Computed values

In for Si in plane 2 (site 1, with 4 Si as neighbours) at a contact of amorphous Ti0.33Si0.67 on Si, sample 4; a tunnelling model on r2SCAN (VASP, relaxed, spin orbit: False); log10(ρc [Ω·cm²]): -9.20
In dopant occupying Si site 1 in layer 3 of an amorphous Ti₀.₅₀(Si,Ge)0.50 contact to Si₀.₅Ge₀.₅ (3 Ge and 1 Si nearest neighbors, sample 4); a tunnelling model on r2SCAN (VASP, relaxed, spin orbit: False); log10(ρc [Ω·cm²]): -9.23
wide model 6 of the a-Ti₀.₅₀(Si,Ge)0.50/Si₀.₅Ge₀.₅ interface with Sb_Ge in plane 4 (site 6, first shell of 2 Ge and 2 Si); a tunnelling model on r2SCAN (VASP, relaxed); log10(ρc [Ω·cm²]): -9.27
arsenic dopant replacing silicon at site 1 of atomic plane 5 (coordinated by 4 Si) at the interface between silicon and amorphous Ti₀.₅₀Si₀.₅₀, wide sample 1; a tunnelling model on HSE06 + spin-orbit coupling; log10(ρc [Ω·cm²]): -9.47
phosphorus dopant replacing silicon at site 8 of atomic plane 5 (coordinated by 4 Si) at the interface between silicon and amorphous Ti₀.₅₀Si₀.₅₀, wide sample 1; a tunnelling model on r2SCAN (our DFT code, on VASP's structure); log10(ρc [Ω·cm²]): -9.50
S for Si in the film (site 1, with 2 Ti and 3 Si as neighbours) at a contact of amorphous Ti0.50Si0.50 on Si, wide sample 3; a tunnelling model on HSE06 + spin-orbit coupling; log10(ρc [Ω·cm²]): -9.18
gallium dopant replacing silicon at site 1 of atomic plane 2 (coordinated by 4 Si) at the interface between silicon and amorphous Ti₀.₅₀Si₀.₅₀, sample 23; a tunnelling model on HSE06 + spin-orbit coupling; log10(ρc [Ω·cm²]): -8.97
P for Ge in plane 3 (site 4, with 3 Ge and 1 Si as neighbours) at a contact of amorphous Ti0.50(Si,Ge)0.50 on Si0.5Ge0.5, sample 4; a tunnelling model on HSE06 (our DFT code, unrelaxed); log10(ρc [Ω·cm²]): -9.31
boron dopant replacing silicon at site 2 of atomic plane 3 (coordinated by 4 Si) at the interface between silicon and amorphous Ti₀.₃₃Si₀.₆₇, sample 3; a tunnelling model on HSE06 + spin-orbit coupling; log10(ρc [Ω·cm²]): -9.38